DFT results

| crystal | space group | system | theory | remark | result |
|---|---|---|---|---|---|
| CsHgGaF6 | P312 | +4.5% shear strain between [11-20] and [1-100] | SCAN0 | - | computed minimum vertical band gap 6.214 eV |
| Pb5S2Se2Te | C2/m | - | PET-OMAD-S (machine-learned potential) | - | shear modulus (VRH average) 23.21 GPa; aggregate Young's modulus Y (VRH) 59.91 GPa; VRH Poisson's ratio 0.291; polycrystalline longitudinal elastic wave velocity v$_l$ 3.108 km s⁻¹; polycrystalline shear wave velocity 1.688 km s⁻¹; θ$_D$^el 184.1 K |
| intermetallic VAg$_6$In | P4/mmm, no. 123 | - | HSE | not the ground state; without LO-TO splitting | highest optical phonon frequency at Γ 181 1/cm |
| PbZnSeTe | P2/m, no. 10 | - | r²SCAN | - | volumetric mass density 7.528 g/cm3; mean NN distance 2.851 angstrom; length of lattice vector a 7.191 angstrom; lattice constant b 4.206 angstrom; lattice constant c 7.357 angstrom; conventional-cell β 108.2 degrees |
| intermetallic Y$_2$TiPd$_6$ | P6/mmm, no. 191 | - | GGA-PBEsol | - | wavenumber of the lowest-lying optical phonon at the Brillouin zone centre (negative if imaginary) -70.97 1/cm |
| BaLuTe$_2$H | P4/mmm, no. 123 | - | PET-MAD-S 1.6 (machine-learned potential) | - | atomic volume 29.9 Å^3/atom |
| Y$_2$Mn$_2$CSi$_2$ | C2/m, no. 12 | ferromagnetic | GGA-PBEsol | - | near-Fermi-level density of states (DOS, window half-width ≈ 0.2 eV) 0.699 states/eV per atom; spin polarisation near the Fermi level -10.70 %; maximum atom-resolved spin moment 0.506 μB |
| Ba$_2$AuCuAs$_2$ (barium gold copper arsenide) | P$\bar{6}$m2, no. 187 | under an applied pressure of 6 GPa | PBEsol+D3 | - | atomic volume 23.0 Å^3/atom |
| Mg3BeZn2S6 | Cm | - | GGA-PBEsol | - | heat of formation -1.12 eV per atom |
| Mg$_3$LuAl$_2$N$_3$O$_3$ | C2/m, no. 12 | - | r²SCAN | - | mean bond length between the Al site and its 6 nearest neighbours 2.100 angstrom |
| La$_2$NiO$_4$ (lanthanum nickel oxide) | I4/mmm, no. 139 | +2% biaxial strain parallel to (001), zero out-of-plane strain | r²SCAN | - | mean NN distance 2.148 angstrom; shortest bond length from O to its first coordination sphere 1.981 angstrom; longest O–X distance (X = first-shell neighbor) 2.319 angstrom |
| intermetallic HfCrNi$_6$ | Pmm2, no. 25 | - | GGA-PBEsol | - | volumetric mass density 10.46 g/cm3; mean NN distance 2.428 angstrom; length of lattice vector a 4.086 angstrom; lattice constant b 5.100 angstrom; lattice constant c 4.438 angstrom; mean bond length between the Hf site and its 12 nearest neighbours 2.590 angstrom |
| RbCuMnTe2 | I-4m2 | +2.4% uniaxial strain along [001] | MACE-MPA-0 (machine-learned potential) | - | strain energy per atom 1.427 meV/atom; uniaxial tensile stress (negative in compression) 0.656 GPa |
| SnPtO$_4$ (tin platinum oxide) | Cmmm, no. 65 | ε$_{biax}$ = -0.75% in the (100) plane | r²SCAN | - | atomic volume 11.4 Å^3/atom |
| CsKGe2As2 | P3m1 | - | GGA-PBEsol | doubtful: the gap is so narrow that the bands may be inverted | orientationally averaged effective hole mass (harmonic average) 0.214 mₑ |
| intermetallic Pd$_2$Co$_3$Pt$_2$Ni | I$\bar{4}$m2, no. 119 | ε$_{biax}$ = -0.75% in the (100) plane | r²SCAN | - | total magnetic moment per atom 1.10 μ_B/atom |
| intermetallic Ta$_5$W$_3$ | P4/mmm, no. 123 | - | r²SCAN | - | length of lattice vector a 3.248 angstrom; lattice constant c 13.03 angstrom; volumetric mass density 17.59 g/cm3; mean NN distance 2.783 angstrom; shortest bond length from Ta to its first coordination sphere 2.772 angstrom; longest Ta–X distance (X = first-shell neighbor) 3.337 angstrom |
| RhNi7 | Fm-3m | -0.8% biaxial strain in the (001) plane | DFT-LDA | - | strain energy per atom 1.357 meV/atom; mean in-plane stress σ$_∥$ (positive = tensile) -2.582 GPa |
| intermetallic Cu$_2$InGa$_4$ | C2/m, no. 12 | ε$_{biax}$ = +3% in the (100) plane | GGA-PBEsol | - | near-Fermi-level density of states (DOS, window half-width ≈ 0.2 eV) 0.363 states/eV per atom; mean in-plane stress σ$_∥$ (positive = tensile) 2.274 GPa |
| Mg2Ru2O7 | Fd-3m | - | SevenNet-0 (machine-learned potential) | - | heat of formation -1.48 eV per atom |
| intermetallic Ir$_3$Co$_4$ | Immm, no. 71 | under an applied pressure of 3 GPa | GGA-PBEsol | - | atomic volume 11.8 Å^3/atom |
| intermetallic TaPt$_7$ | I4/mmm, no. 139 | - | AM05 | doubtful: it includes the strain energy of another functional's geometry | heat of formation -0.41 eV per atom |
| MnTiF$_6$ (manganese titanium fluoride) | P$\bar{1}$, no. 2 | ε$_{biax}$ = -1% in the (010) plane | GGA-PBEsol | doubtful | orientationally averaged effective hole mass (harmonic average) 1.645 mₑ |
| CuAgC$_4$N$_6$ | Amm2, no. 38 | ε$_{biax}$ = +2% in the (001) plane | r²SCAN | - | m$_e$* 0.41 mₑ |